Computed values

InGaZnO4 quenched into the amorphous state at 3 K ps⁻¹, In atom (neighbours O at 2.12, 2.13, 2.13, 2.16 and 2.23 Å; nearest metal Ga at 3.11 Å; 5.22 Å from the defect) at an O vacancy (charge +1; the missing O was bonded to 1 In, 1 Ga and 1 Zn; nearest metals In at 2.0 Å, Zn at 2.0 Å, Ga at 2.6 Å, Ga at 3.2 Å and In at 3.8 Å)
functional: HSE06 on r2SCAN geometries
remark: a learned potential made the glass; it may ionize in a larger cell; this form is never the stable one in HSE06
net s spin on the atom (in its PAW sphere): 0.002 electrons
net p spin on the atom (in its PAW sphere): 0.000 electrons
net d spin on the atom (in its PAW sphere): 0.000 electrons